Relaxed structures from a DFT study of In on Al's site near the interface of amorphous Al2O3 on amorphous InGaZn4O7

They can include metastable forms and reference structures, such as a clean host or a free molecule. Learned potentials proposed many of the starting structures, and made any amorphous part.

A periodic cell (Al51Ga11In12O155Zn44), relaxed in r2SCAN:
273
Lattice="11 0 0 0 11 0 0 0 25.5228" pbc="T T T"
O 2.151 0.321 0.005
Al 3.587 1.355 0.045
Zn 3.54 4.4 0.037
Zn 0.532 1.331 0.233
O 5.526 3.97 0.178
Al 10.652 4.576 0.348
Zn 2.236 6.943 0.356
O 8.617 7.646 0.418
Zn 5.044 8.626 0.435
Ga 6.545 0.538 0.592
In 7.456 5.746 0.626
Zn 10.564 7.893 0.553
O 3.162 8.81 0.809
O 6.768 9.747 0.842
Zn 8.593 2.321 1.421
O 2.965 5.588 1.45
O 6 7.135 1.453
O 3.962 1.867 1.699
O 10.394 1.572 1.847
O 7.746 4.042 2.072
O 10.815 4.478 2.142
O 0.845 7.586 2.139
O 6.86 1.433 2.166
In 5.667 3.226 2.318
In 7.69 8.393 2.264
Zn 4.418 6.511 2.412
Zn 1.325 5.694 2.608
Zn 2.312 8.892 2.66
Zn 10.717 10.919 2.848
O 8.736 6.702 2.917
O 9.497 9.427 2.973
O 1.663 10.689 3.021
Ga 3.038 0.951 3.055
Zn 0.327 2.786 3.172
O 4.846 4.887 3.365
Zn 10.421 7.7 3.587
O 3.767 7.907 3.638
In 8.944 4.803 3.7
O 2.16 2.445 3.788
O 6.917 9.584 3.753
O 4.4 10.983 3.819
Zn 6.314 0.614 3.871
O 5.44 2.507 4.421
O 1.928 5.447 4.47
Zn 5.199 8.978 4.477
Ga 8.65 10.03 4.645
O 10.206 3.348 4.723
In 3.409 3.836 4.715
O 10.292 0.176 4.837
Zn 5.726 5.764 4.877
O 0.896 8.357 4.856
Zn 2.577 7.282 5.095
O 9.961 6.245 5.223
O 7.534 4.986 5.299
Zn 0.984 10.295 5.322
O 7.669 0.462 5.38
O 6.367 7.385 5.611
Zn 4.313 0.589 5.684
In 0.385 4.795 5.814
O 8.948 8.633 5.809
Zn 9.449 1.593 5.936
Ga 8.147 6.854 5.934
O 4.639 4.666 6.13
O 2.467 0.265 6.168
In 6.456 3.246 6.203
O 5.011 9.779 6.242
In 10.762 7.907 6.647
O 1.869 3.569 6.675
O 3.284 7.713 6.831
Zn 6.634 10.806 6.919
O 5.414 1.471 7.056
Zn 1.553 1.641 7.057
O 8.223 2.486 7.159
Zn 5.401 8.158 7.264
O 0.809 9.515 7.412
Zn 2.926 9.614 7.36
O 0.631 6.149 7.497
O 10.736 1.49 7.607
O 8.751 6.905 7.771
Zn 4.698 5.121 8.008
O 6.265 4.043 8.232
Zn 2.394 6.805 8.247
O 6.758 9.598 8.416
Ga 2 3.843 8.54
Zn 4.26 1.192 8.589
Zn 9.735 2.874 8.556
O 5.606 6.761 8.56
Zn 0.082 10.829 8.626
Zn 7.021 2.353 8.796
O 2.592 2.125 8.905
Zn 7.318 5.633 8.866
O 3.873 10.309 8.932
Zn 10.262 5.728 8.967
O 3.138 5.123 9.16
In 8.353 8.515 9.184
O 8.812 4.477 9.349
O 0.415 3.992 9.425
O 9.544 10.146 9.678
O 5.717 1.393 9.938
O 2.382 7.733 9.873
O 8.584 2.047 10.073
Zn 5.704 10.228 10.068
O 10.443 7.161 10.26
O 1.18 10.971 10.251
O 7.533 7.075 10.445
Zn 5.529 7.284 10.411
In 2.858 9.616 10.688
Ga 8.583 0.374 10.809
In 2.153 1.702 10.982
Ga 8.437 3.686 11.105
Ga 1.087 7.272 11.06
Zn 3.474 5.112 11.229
O 6.614 3.912 11.335
O 4.777 8.851 11.256
O 7.215 10.321 11.307
Ga 5.426 2.48 11.381
Zn 0.42 4.406 11.379
Zn 10.802 9.993 11.408
O 3.724 3.191 11.54
Zn 8.992 6.95 11.743
O 3.495 0.321 11.808
O 9.618 4.947 11.839
O 1.707 5.776 12.046
O 4.94 6.142 11.951
O 1.202 8.821 12.047
O 9.784 0.426 12.186
O 0.732 2.667 12.155
O 9.408 8.652 12.646
Zn 6.479 5.312 12.755
O 8.457 2.646 12.868
Zn 4.732 7.845 12.981
Zn 7.745 9.575 13.007
O 5.65 1.616 13.111
Ga 10.187 1.993 13.125
Al 4.131 0.535 13.409
O 8.004 6.233 13.602
Zn 0.015 8.588 13.688
Zn 9.669 5.288 13.79
O 3.007 7.533 13.867
Zn 4.304 3.275 14.005
Al 2.004 6.073 14.008
Ga 7.111 2.428 14.095
Zn 1.58 2.686 14.133
O 6.338 8.315 14.093
O 2.72 4.431 14.211
O 0.221 6.67 14.219
O 3.205 1.666 14.284
O 6.178 4.074 14.306
O 4.226 9.981 14.317
O 0.214 1.25 14.402
O 10.523 3.726 14.371
O 7.207 10.629 14.583
O 1.24 9.627 14.827
Al 2.857 8.922 14.929
Al 7.569 7.312 14.957
Al 5.785 9.755 15.234
Al 0.37 0.001 15.54
O 7.795 1.887 15.74
O 9.039 7.828 15.821
Al 8.127 0.181 15.95
O 9.713 10.424 15.927
Al 5.886 4.768 16.029
O 4.347 5.697 15.98
O 1.825 6.008 15.98
Al 0.187 6.704 16.044
O 4.585 3.248 16.125
Al 10.749 3.772 16.09
Al 2.968 4.426 16.122
O 1.487 3.256 16.235
O 6.845 6.359 16.231
O 5.317 0.159 16.525
O 10.085 5.418 16.561
O 3.182 8.415 16.576
O 6.348 8.89 16.682
O 7.376 4.141 16.948
Al 9.732 8.968 16.938
O 0.895 0.528 17.054
Al 4.827 1.784 17.073
O 0.328 8.188 17.051
O 9.848 2.848 17.213
Al 3.492 6.491 17.373
Al 1.605 1.998 17.505
Al 7.955 2.532 17.503
Al 8.496 5.394 17.488
O 7.725 0.006 17.694
Al 6.4 7.462 17.79
Al 1.918 8.652 17.819
O 3.275 1.539 17.91
O 3.066 4.716 17.91
Al 6.063 10.245 17.949
O 6.154 2.321 18.182
O 5.005 6.548 18.406
O 7.759 6.609 18.569
O 2.417 7.192 18.607
O 9.471 9.426 18.635
O 2.212 10.039 18.822
O 1.083 2.935 18.902
O 9.132 4.562 19.035
O 8.777 1.896 19.069
Al 10.184 3.081 19.067
O 5.953 8.825 19.061
Al 8.929 0.135 19.203
Al 3.31 0.356 19.23
O 5.069 0.135 19.295
Al 2.489 4.178 19.463
Al 5.729 3.072 19.702
O 6.428 4.672 20.032
O 1.109 5.296 20.034
Al 5.156 5.907 20.044
Al 9.993 8.459 20.004
O 3.928 3.083 20.093
Al 8.172 5.597 20.123
O 0.72 8.406 20.096
O 10.656 0.26 20.262
Al 1.996 6.955 20.31
O 9.385 6.925 20.431
Al 1.164 10.139 20.399
Al 4.998 8.636 20.544
O 7.738 10.806 20.515
O 3.534 5.556 20.612
Al 6.083 0.317 20.819
O 2.427 0.428 20.771
O 10.512 3.066 20.905
O 3.271 8.332 20.969
O 5.899 2.039 21.14
O 5.787 7.14 21.148
Al 0.538 4.396 21.408
Al 10.71 1.472 21.638
O 9.499 9.149 21.564
O 5.258 9.984 21.64
Al 4.254 2.609 21.83
O 2.141 3.765 22.036
O 8.343 5.532 22
O 1.779 6.628 22.123
Al 9.009 7.302 22.131
Al 8.46 10.509 22.149
O 0.971 10.018 22.326
O 9.168 1.219 22.443
Al 3.243 5.319 22.486
Al 2.327 0.311 22.561
Al 2.937 8.064 22.738
O 3.938 1.14 22.762
O 4.684 4.067 22.8
O 7.555 7.965 22.825
O 1.033 1.599 22.917
O 6.856 0.237 23.029
O 10.752 4.808 22.964
Al 5.916 7.225 23.032
O 4.163 6.799 23.128
Al 8.92 4.571 23.327
O 10.381 7.485 23.281
O 7.513 3.358 23.424
Al 10.695 9.277 23.375
Al 5.03 10.553 23.376
O 3.215 9.857 23.496
Al 7.867 1.627 23.565
Al 0.781 6.347 23.66
Al 1.612 3.256 23.765
O 9.167 10.106 23.792
Al 6.008 4.228 23.973
O 2.25 5.084 24.084
O 5.587 8.835 24.088
O 6.525 5.899 24.153
O 1.915 7.854 24.216
In 7.713 8.975 24.619
O 3.001 2.743 24.754
Al 2.118 9.563 25.034
O 5.021 0.442 25.067
O 0.368 3.152 25.108
O 9.04 4.727 25.119
O 0.307 9.495 25.124
O 7.966 1.416 25.305
O 0.33 6.136 25.434

A periodic cell (Al51Ga11In12O155Zn44, charge -1, net moment 1 μB), relaxed in r2SCAN:
273
Lattice="11 0 0 0 11 0 0 0 25.5228" pbc="T T T"
Al 3.584 1.359 0.042
Zn 3.531 4.382 0.041
Zn 0.533 1.328 0.242
O 5.478 3.896 0.172
Al 10.666 4.571 0.344
Zn 2.24 6.945 0.364
O 8.646 7.738 0.392
Zn 5.045 8.617 0.441
Ga 6.522 0.547 0.595
Zn 10.577 7.901 0.559
In 7.56 5.802 0.721
O 3.159 8.812 0.809
O 6.754 9.759 0.845
Zn 8.593 2.286 1.437
O 2.978 5.586 1.444
O 5.999 7.157 1.447
O 3.954 1.853 1.696
O 10.392 1.532 1.845
O 7.735 3.982 2.063
O 10.842 4.453 2.128
O 0.851 7.569 2.136
O 6.848 1.414 2.174
In 5.66 3.217 2.317
In 7.694 8.412 2.264
Zn 4.44 6.498 2.413
Zn 1.345 5.662 2.606
O 8.642 6.573 2.7
Zn 2.325 8.876 2.673
Zn 10.712 10.888 2.857
O 9.52 9.353 3.027
O 1.667 10.672 3.034
Ga 3.042 0.942 3.062
Zn 0.323 2.768 3.174
O 4.853 4.876 3.375
Zn 10.457 7.653 3.58
O 3.785 7.901 3.636
In 8.912 4.77 3.692
O 2.156 2.432 3.789
O 6.945 9.582 3.776
O 4.415 10.966 3.805
Zn 6.336 0.605 3.881
O 5.422 2.485 4.448
O 1.932 5.455 4.472
Zn 5.196 9 4.476
O 10.194 3.346 4.723
In 3.403 3.831 4.736
Ga 8.668 10.02 4.688
O 10.302 0.167 4.84
O 0.942 8.381 4.849
Zn 5.729 5.777 4.879
O 9.94 6.314 5.107
Zn 2.604 7.274 5.101
O 7.543 5.001 5.316
Zn 1.043 10.329 5.28
O 7.683 0.465 5.396
O 6.379 7.402 5.606
Zn 4.35 0.649 5.662
In 0.365 4.819 5.795
Zn 9.455 1.611 5.927
O 8.939 8.667 5.915
Ga 8.152 6.862 5.953
O 4.653 4.679 6.136
O 2.503 0.307 6.151
In 6.459 3.262 6.213
O 5.005 9.802 6.248
In 10.806 7.97 6.627
O 1.879 3.591 6.669
O 3.307 7.718 6.837
Zn 6.639 10.81 6.93
Zn 1.548 1.665 7.025
O 5.443 1.48 7.085
O 8.23 2.502 7.164
Zn 5.405 8.16 7.256
Zn 2.973 9.645 7.331
O 0.865 9.552 7.417
O 0.613 6.189 7.466
O 10.742 1.5 7.606
O 8.724 6.848 7.78
Zn 4.695 5.132 8.011
Zn 2.389 6.819 8.24
O 6.256 4.041 8.258
O 6.76 9.599 8.426
Zn 9.734 2.892 8.543
Ga 2.002 3.853 8.531
Zn 4.258 1.206 8.589
O 5.605 6.768 8.566
Zn 0.093 10.845 8.621
Zn 7.02 2.341 8.789
O 2.596 2.141 8.921
Zn 7.313 5.628 8.866
Zn 10.256 5.737 8.939
O 3.886 10.321 8.941
In 8.367 8.504 9.144
O 3.134 5.134 9.169
O 0.418 4.016 9.42
O 8.812 4.481 9.367
O 9.549 10.14 9.677
O 5.715 1.397 9.95
O 2.393 7.733 9.878
O 8.589 2.046 10.076
Zn 5.711 10.234 10.071
O 10.451 7.157 10.256
O 1.183 10.979 10.258
O 7.538 7.096 10.449
Zn 5.537 7.3 10.411
In 2.861 9.624 10.68
Ga 8.587 0.371 10.803
In 2.158 1.711 10.984
Ga 8.445 3.688 11.103
Ga 1.093 7.271 11.057
Zn 3.48 5.122 11.216
O 4.777 8.86 11.265
O 7.205 10.352 11.33
Ga 5.436 2.483 11.388
O 6.624 3.912 11.356
Zn 0.42 4.416 11.367
Zn 10.804 9.988 11.392
O 3.739 3.203 11.586
Zn 9 6.955 11.73
O 3.487 0.326 11.823
O 9.621 4.953 11.848
O 4.945 6.148 11.953
O 1.202 8.82 12.048
O 1.711 5.78 12.058
O 9.788 0.419 12.186
O 0.735 2.677 12.158
O 9.407 8.647 12.657
Zn 6.487 5.323 12.754
O 8.469 2.651 12.881
Zn 4.731 7.85 12.978
Zn 7.747 9.578 13.005
O 5.652 1.619 13.127
Ga 10.194 1.986 13.113
Al 4.128 0.545 13.419
O 8.006 6.234 13.615
Zn 0.022 8.595 13.684
Zn 9.674 5.295 13.79
O 3.01 7.538 13.876
Zn 4.301 3.287 13.972
Al 2.006 6.079 14.005
Ga 7.115 2.436 14.097
Zn 1.579 2.702 14.131
O 6.333 8.315 14.103
O 2.726 4.442 14.222
O 0.23 6.681 14.231
O 3.204 1.677 14.297
O 6.181 4.081 14.309
O 4.227 9.99 14.326
O 0.214 1.262 14.407
O 10.546 3.747 14.378
O 7.213 10.622 14.594
O 1.244 9.636 14.83
Al 2.86 8.929 14.933
Al 7.569 7.317 14.962
Al 5.785 9.756 15.239
Al 0.376 0.012 15.541
O 7.798 1.889 15.745
O 9.031 7.842 15.83
O 9.722 10.435 15.932
Al 8.131 0.183 15.953
Al 5.89 4.768 16.028
O 4.357 5.705 15.99
O 1.836 6.012 15.993
O 4.591 3.255 16.127
Al 10.761 3.788 16.094
Al 2.981 4.427 16.125
Al 0.201 6.708 16.051
O 1.496 3.265 16.242
O 6.857 6.361 16.245
O 5.322 0.164 16.531
O 10.09 5.432 16.571
O 3.184 8.423 16.58
O 6.33 8.889 16.692
O 7.382 4.145 16.946
Al 9.738 8.976 16.936
O 0.902 0.537 17.055
Al 4.833 1.79 17.072
O 0.333 8.194 17.052
O 9.857 2.859 17.21
Al 3.496 6.49 17.38
Al 1.614 2.005 17.507
Al 7.964 2.543 17.5
Al 8.491 5.409 17.485
O 7.729 10.996 17.694
Al 6.401 7.467 17.802
Al 1.922 8.655 17.822
O 3.283 1.544 17.913
O 3.076 4.716 17.918
Al 6.063 10.248 17.956
O 6.163 2.325 18.181
O 5.007 6.554 18.419
O 7.762 6.618 18.582
O 2.421 7.196 18.61
O 9.479 9.425 18.634
O 2.214 10.044 18.821
O 1.089 2.939 18.905
O 9.126 4.562 19.03
O 8.787 1.895 19.057
Al 10.19 3.087 19.062
O 5.963 8.829 19.073
Al 8.933 0.134 19.199
Al 3.314 0.358 19.233
O 5.073 0.141 19.3
Al 2.498 4.182 19.476
Al 5.737 3.072 19.702
O 6.433 4.671 20.03
O 1.113 5.304 20.029
Al 9.996 8.448 19.997
O 3.939 3.082 20.101
Al 8.177 5.596 20.129
Al 5.162 5.906 20.055
O 0.724 8.409 20.093
O 10.654 0.266 20.26
Al 2.002 6.958 20.314
O 9.408 6.909 20.436
Al 1.16 10.145 20.399
O 7.74 10.817 20.507
O 3.538 5.553 20.615
Al 5.011 8.629 20.558
Al 6.088 0.319 20.828
O 2.425 0.429 20.767
O 10.512 3.078 20.896
O 3.281 8.327 20.97
O 5.916 2.045 21.141
O 5.798 7.133 21.162
Al 0.533 4.412 21.405
O 9.479 9.144 21.54
Al 10.709 1.486 21.631
O 5.262 9.985 21.639
Al 4.279 2.614 21.839
O 2.134 3.775 22.026
O 8.331 5.541 22.003
O 1.786 6.63 22.122
Al 9.011 7.312 22.131
Al 8.475 10.523 22.134
O 0.968 10.021 22.318
O 9.164 1.239 22.43
Al 3.247 5.314 22.494
Al 2.327 0.314 22.557
O 3.944 1.138 22.746
Al 2.947 8.059 22.742
O 4.696 4.072 22.809
O 7.56 7.961 22.842
O 1.033 1.603 22.898
O 6.863 0.237 23.019
O 10.742 4.823 22.956
O 4.171 6.793 23.134
Al 5.93 7.211 23.063
Al 8.905 4.592 23.343
O 10.393 7.496 23.269
O 7.515 3.365 23.44
Al 10.71 9.281 23.387
Al 5.025 10.55 23.375
O 3.213 9.857 23.486
Al 7.868 1.633 23.568
Al 0.783 6.35 23.66
Al 1.604 3.254 23.754
O 9.186 10.123 23.768
Al 6.011 4.234 24.017
O 2.245 5.079 24.078
O 5.581 8.84 24.086
O 6.538 5.899 24.203
O 1.922 7.854 24.215
In 7.705 9.029 24.608
O 2.985 2.732 24.738
Al 2.125 9.565 25.035
O 5.013 0.445 25.051
O 0.356 3.142 25.088
O 9.054 4.75 25.126
O 0.318 9.501 25.122
O 7.959 1.398 25.303
O 0.336 6.138 25.429
O 2.153 0.321 25.514

A periodic cell (Al51Ga11In12O155Zn44), relaxed in r2SCAN:
273
Lattice="11 0 0 0 11 0 0 0 25.5228" pbc="T T T"
O 2.126 0.335 0.011
Al 3.555 1.377 0.042
Zn 3.501 4.421 0.068
Zn 0.495 1.33 0.224
O 5.495 4.141 0.227
Al 10.63 4.558 0.347
Zn 2.229 6.965 0.351
O 8.609 7.675 0.379
Zn 5.033 8.614 0.434
In 7.471 5.723 0.533
Zn 10.569 7.905 0.498
Ga 6.471 0.549 0.667
O 3.148 8.837 0.784
O 6.73 9.758 0.903
Zn 8.565 2.345 1.378
O 6.012 7.129 1.437
O 2.935 5.62 1.469
O 3.948 1.895 1.69
O 10.364 1.588 1.842
O 7.735 4.067 2.053
O 0.838 7.628 2.102
O 6.821 1.486 2.196
O 10.784 4.498 2.154
In 5.651 3.287 2.326
In 7.663 8.366 2.287
Zn 4.42 6.528 2.397
Zn 1.29 5.723 2.601
Zn 2.312 8.921 2.642
Zn 10.693 10.943 2.848
O 8.779 6.718 2.884
O 9.47 9.448 2.966
O 1.648 10.712 3.021
Ga 3.023 0.98 3.053
Zn 0.307 2.801 3.162
O 4.818 4.921 3.385
Zn 10.424 7.735 3.558
O 3.758 7.931 3.622
In 8.936 4.819 3.684
O 4.386 0.008 3.815
O 2.141 2.469 3.784
O 6.901 9.591 3.762
Zn 6.298 0.645 3.892
O 5.403 2.535 4.434
O 1.902 5.47 4.466
Zn 5.175 9.007 4.475
Ga 8.633 10.04 4.645
O 10.19 3.361 4.725
In 3.386 3.859 4.726
O 10.277 0.187 4.837
O 0.886 8.375 4.836
Zn 5.704 5.789 4.893
Zn 2.568 7.298 5.081
O 9.941 6.262 5.23
O 7.518 5.001 5.282
Zn 0.979 10.315 5.308
O 7.654 0.477 5.381
O 6.363 7.403 5.62
Zn 4.301 0.617 5.685
In 0.365 4.809 5.811
O 8.933 8.653 5.823
Zn 9.437 1.613 5.929
Ga 8.14 6.865 5.941
O 4.62 4.689 6.142
O 2.457 0.284 6.164
In 6.441 3.269 6.204
O 4.993 9.799 6.245
In 10.758 7.923 6.629
O 1.856 3.584 6.671
O 3.273 7.727 6.82
Zn 6.622 10.819 6.922
O 5.409 1.486 7.062
Zn 1.538 1.656 7.055
O 8.211 2.503 7.155
Zn 5.391 8.174 7.264
O 0.804 9.527 7.401
Zn 2.919 9.629 7.356
O 0.62 6.166 7.493
O 10.723 1.499 7.606
O 8.733 6.907 7.778
Zn 4.688 5.137 8.02
O 6.255 4.056 8.238
Zn 2.386 6.818 8.238
O 6.75 9.611 8.419
Ga 1.992 3.856 8.537
Zn 4.253 1.2 8.592
Zn 9.723 2.884 8.553
O 5.595 6.778 8.564
Zn 0.074 10.835 8.619
Zn 7.01 2.362 8.792
O 2.585 2.137 8.901
Zn 7.31 5.644 8.869
O 3.867 10.317 8.934
Zn 10.251 5.739 8.96
O 3.125 5.136 9.166
In 8.344 8.522 9.18
O 0.406 4.002 9.419
O 8.803 4.484 9.352
O 9.537 10.151 9.677
O 5.712 1.397 9.942
O 2.375 7.746 9.865
O 8.574 2.051 10.072
Zn 5.701 10.235 10.075
O 1.178 10.978 10.243
O 10.435 7.163 10.263
O 7.528 7.085 10.448
Zn 5.523 7.292 10.418
In 2.855 9.622 10.69
Ga 8.577 0.379 10.811
In 2.152 1.706 10.977
Ga 8.431 3.688 11.105
Ga 1.083 7.278 11.053
Zn 3.474 5.112 11.235
O 6.611 3.915 11.343
O 4.773 8.859 11.265
O 7.208 10.333 11.321
Ga 5.429 2.48 11.39
Zn 0.413 4.412 11.371
Zn 10.8 10.001 11.4
O 3.726 3.19 11.541
Zn 8.987 6.956 11.745
O 3.484 0.325 11.823
O 9.611 4.946 11.84
O 1.703 5.782 12.04
O 4.94 6.145 11.956
O 1.195 8.826 12.042
O 9.787 0.434 12.179
O 0.737 2.676 12.155
O 9.398 8.657 12.65
Zn 6.481 5.316 12.763
O 8.453 2.64 12.875
Zn 4.734 7.847 12.989
Zn 7.742 9.585 13.018
O 5.653 1.615 13.123
Ga 10.189 1.997 13.124
Al 4.131 0.536 13.419
O 8.006 6.238 13.611
Zn 0.01 8.592 13.682
Zn 9.667 5.284 13.789
O 3.001 7.543 13.862
Zn 4.319 3.275 14.011
Al 1.997 6.082 13.992
Ga 7.12 2.419 14.114
Zn 1.591 2.688 14.119
O 6.333 8.305 14.117
O 2.743 4.446 14.192
O 0.208 6.673 14.205
O 3.216 1.672 14.303
O 6.195 4.073 14.313
O 4.229 9.986 14.333
O 0.224 1.242 14.39
O 10.519 3.719 14.365
O 7.217 10.612 14.613
O 1.232 9.617 14.832
Al 2.855 8.924 14.933
Al 7.583 7.317 14.971
Al 5.785 9.745 15.256
Al 0.367 0 15.536
O 7.783 1.869 15.769
O 9.052 7.838 15.841
O 1.82 6.014 15.949
Al 8.122 0.166 15.992
Al 5.899 4.761 16.035
O 4.377 5.723 15.967
Al 0.177 6.706 16.032
O 9.72 10.429 15.964
O 4.604 3.259 16.135
Al 10.753 3.764 16.082
Al 2.973 4.461 16.094
O 1.503 3.267 16.202
O 6.904 6.342 16.263
O 5.338 0.153 16.55
O 10.083 5.408 16.552
O 3.185 8.425 16.581
O 6.344 8.874 16.705
O 0.921 0.533 17.035
O 7.374 4.122 16.959
Al 9.742 8.972 16.972
Al 4.852 1.787 17.077
O 0.331 8.171 17.067
O 9.863 2.817 17.199
Al 3.541 6.514 17.372
Al 1.646 1.999 17.456
Al 7.973 2.529 17.528
Al 8.48 5.401 17.469
O 7.74 10.966 17.743
Al 6.442 7.459 17.822
Al 1.915 8.648 17.832
O 3.3 1.531 17.905
O 3.085 4.747 17.874
Al 6.07 10.239 17.98
O 6.169 2.306 18.209
O 5.047 6.537 18.419
O 7.802 6.606 18.605
O 2.466 7.203 18.607
O 9.505 9.396 18.695
O 1.12 2.947 18.837
O 2.159 10.055 18.825
Al 10.225 3.056 19.037
O 9.127 4.51 18.996
O 8.806 1.866 19.085
O 5.982 8.816 19.087
Al 3.288 0.348 19.23
O 5.049 0.105 19.338
Al 8.946 0.108 19.295
Al 2.494 4.175 19.397
Al 5.715 3.081 19.71
O 6.446 4.671 20.049
O 1.165 5.297 20.015
Al 10.014 8.317 20.003
O 3.922 3.137 20.062
Al 8.194 5.485 20.144
Al 5.188 5.922 20.071
O 0.736 8.377 20.073
Al 2.049 6.955 20.308
O 10.572 0.311 20.447
Al 1.111 10.152 20.421
O 9.399 6.795 20.504
Al 4.985 8.649 20.542
O 3.561 5.624 20.632
O 7.714 10.759 20.574
O 2.396 0.445 20.759
O 10.603 3.099 20.83
Al 6.056 0.358 20.875
O 3.266 8.365 20.962
O 5.857 2.074 21.148
O 5.808 7.168 21.176
Al 0.628 4.394 21.395
O 9.575 9.05 21.532
O 5.291 9.958 21.672
Al 10.639 1.61 21.77
Al 4.162 2.695 21.839
O 2.233 3.735 22.038
O 8.411 5.325 22.073
O 1.77 6.642 22.122
Al 8.116 9.908 22.095
Al 9.014 7.076 22.217
O 1.031 9.947 22.309
Al 2.324 0.328 22.543
Al 3.267 5.388 22.5
O 3.937 1.156 22.729
Al 2.876 8.126 22.73
O 7.603 8.142 22.723
O 4.661 4.162 22.783
O 1.042 1.593 22.944
O 9.327 2.177 22.876
O 6.855 0.228 22.979
O 10.887 4.712 22.982
Al 5.893 7.326 23.044
O 4.143 6.908 23.144
Al 8.987 4.064 23.249
O 10.351 7.455 23.323
Al 10.646 9.28 23.251
Al 5.006 10.593 23.392
O 3.22 9.88 23.51
Al 7.827 1.6 23.63
O 7.258 3.28 23.567
O 9.123 10.238 23.591
Al 0.775 6.318 23.67
Al 1.606 3.307 23.773
Al 5.939 4.325 23.988
O 2.276 5.127 24.088
O 6.519 6.004 24.106
O 5.664 8.891 24.114
O 1.871 7.877 24.222
O 3.04 2.772 24.718
In 7.768 9.119 24.705
O 0.229 9.543 25.038
Al 2.065 9.587 25.018
O 5 0.467 25.072
O 9.04 4.556 25.069
O 0.455 3.168 25.18
O 7.954 1.271 25.355
O 0.302 6.122 25.439
